Calculations on La2 Rh1 Tl8 [P4/mmm] with r2SCAN meta-GGA yield an abs. cross section per particle volume (small sphere in water, 400–700 nm) of 19 μm²/μm³ and an abs. cross section per particle volume (small sphere in water, 700–1350 nm) of 3.4 μm²/μm³.
Calculations on Cr2 Mn1 O8 [P-3] with HSE06 hybrid DFT yield a computed band gap Eg of 2.79 eV.
Calculations on Ba1 Mo3 Te3 [P63/m] with r2SCAN+rVV10 yield an electric field gradient Vzz at Ba of 2.06 ×10²¹ V/m², an asymmetry parameter η of the Ba EFG tensor of 0.00, a magnitude of e²qQ/h at the Ba site of 11.8 MHz, a highest nuclear quadrupole resonance frequency of barium of 5.89 MHz, an electric field gradient Vzz at Mo of -6.89 ×10²¹ V/m² and an asymmetry parameter η of the Mo EFG tensor of 0.98.
Calculations on Ge1 Hf1 La1 [I4/mmm] with r2SCAN meta-GGA yield a DOS(EF) of 0.52 per eV per atom.
Calculations on Mg1 Mn6 Sn6 [P6/mmm] with r2SCAN meta-GGA yield a computed band gap Eg of 0.00 eV.
With r2SCAN meta-GGA, we obtain for Au5 Ca2 Ge3 [Ibam] a NN Au–Ge separation of 2.46 Å and a NN Ca–Au separation of 3.14 Å.
Calculations on Ca1 La2 Sc1 [P4/mmm] with r2SCAN meta-GGA yield a formation energy of 0.08 eV per atom.
With r2SCAN+rVV10, we obtain for Al1 Sb1 Se3 [Cmc21] a NN Al–Se separation of 2.34 Å and a NN Sb–Se separation of 2.69 Å.
Calculations on YCu2GaAl [Imm2] with r2SCAN meta-GGA yield an electric field gradient Vzz at Y of 3.98 ×10²¹ V/m², an asymmetry parameter η of the Y EFG tensor of 0.14, an electric field gradient Vzz at Ga of -1.31 ×10²¹ V/m², an asymmetry parameter η of the Ga EFG tensor of 0.20, a magnitude of e²qQ/h at the Ga site of 5.42 MHz and a highest nuclear quadrupole resonance frequency of gallium of 2.73 MHz.
Calculations on B3 H12 Sc1 [Fm-3c] with r2SCAN meta-GGA yield an electric field gradient Vzz at Sc of 0.00 ×10²¹ V/m², an electric field gradient Vzz at B of 0.033 ×10²¹ V/m², an asymmetry parameter η of the B EFG tensor of 0.00, a magnitude of e²qQ/h at the B site of 0.032 MHz, a highest nuclear quadrupole resonance frequency of boron of 0.016 MHz and an electric field gradient Vzz at H of 1.72 ×10²¹ V/m².
With r2SCAN meta-GGA, we obtain for K8(H6TeO6)(P8O24)·2H2O [P-1] an electric field gradient Vzz at Te of -4.54 ×10²¹ V/m² and an asymmetry parameter η of the Te EFG tensor of 0.74.
Calculations on Sc3MnRh4 [R-3m] with r2SCAN meta-GGA yield a formation energy of -0.94 eV per atom.